DFT results

HSE06 gives C4 Mn3 Na1 O12 (R32) a theoretical band gap of 0.0 eV. HSE06 gives Cs1 Fe2 I8 Li1 (P-3) a theoretical band gap of 2.2 eV. HSE06 predicts that C15H20ClNO3 (P-1) has a theoretical band gap of 4.7 eV. r²SCAN gives Ba1 In6 Sn2 (P4/mmm) a theoretical band gap of 0.0 eV. In the lab, Nb1 O4 Sb1 (Pna21) shows a band gap of 3.12 eV (powder). HSE06 gives Nb1 O4 Sb1 (P-1) a theoretical band gap of 3.5 eV. r²SCAN predicts that Ir1 La1 Sc1 (Pnma) has a theoretical band gap of 0.0 eV. HSE06 gives Bi1 Ca2 Fe1 O6 (C2/m) a theoretical band gap of 2.1 eV. r²SCAN gives As3 Cu1 Ir4 La2 (P-4m2) a theoretical band gap of 0.0 eV. r²SCAN gives Ga1 Ti1 V4 (Cmmm) a theoretical band gap of 0.0 eV. r2SCAN+rVV10 predicts that Mo1 Se6 V2 (C2/m) has a theoretical band gap of 0.0 eV. HSE06 predicts that RbFe2SnBr8 (P1) has a theoretical band gap of 2.1 eV. r²SCAN gives Ag2 Pd4 Pt3 (C2/m) a theoretical band gap of 0.0 eV. HSE06 predicts that Ag1 O6 W1 Zn2 (C2/m) has a theoretical band gap of 1.9 eV. HSE06 gives KEuMnO3 (Cmcm) a theoretical band gap of 1.7 eV. HSE06 predicts that manganese selenite (P2₁/c) has a theoretical band gap of 4.8 eV. r2SCAN+U+rVV10 gives Br9 Cu2 Ni1 Tl3 (P-3m1) a theoretical band gap of 0.0 eV. HSE06 gives Ba2 Cu1 F14 Mg1 Ni2 (P-1) a theoretical band gap of 0.5 eV. HSE06 predicts that NaTlIn2Br4 (P2/m) has a theoretical band gap of 1.9 eV. In experiments on FeOCl (Pmmn), the band gap is 1.9 eV. HSE06 predicts that ferric oxychloride (Pmmn) has a theoretical band gap of 2.9 eV. HSE06 gives SrMnN3 (Cmcm) a theoretical band gap of 0.0 eV. HSE06 gives beta-strontium imide a theoretical band gap of 3.2 eV. In experiments on Bi2Mo3O12 (P21/c), the band gap is 2.88 eV. HSE06 gives alpha-dibismuth trimolybdenum dodecaoxide a theoretical band gap of 3.7 eV. HSE06 gives Ag2 F8 Pb1 Sr1 (Pmmm) a theoretical band gap of 1.0 eV. HSE06 predicts that Au2 Pd1 Sn1 (I-4m2) has a theoretical band gap of 0.0 eV. r2SCAN+rVV10 gives Ag1 Rb2 Se4 Ta1 (Fddd) a theoretical band gap of 2.4 eV. HSE06 gives In6 O12 Ra1 Sr2 (P-6) a theoretical band gap of 3.4 eV. r²SCAN predicts that B2 La1 Li1 O6 Rb2 (P2₁/c) has a theoretical band gap of 4.8 eV. HSE06 gives H1 P15 (P-1) a theoretical band gap of 2.1 eV. HSE06 predicts that Eu1 Lu2 Po4 (P2/m) has a theoretical band gap of 0.7 eV. HSE06 predicts that FeIr2Pd (R3m) has a theoretical band gap of 0.0 eV. GW (G₀W₀@r2SCAN) gives AgVF6 (C2/m) a theoretical band gap of 2.1 eV. HSE06 predicts that Co1 F6 Ra1 (C2/m) has a theoretical band gap of 3.8 eV.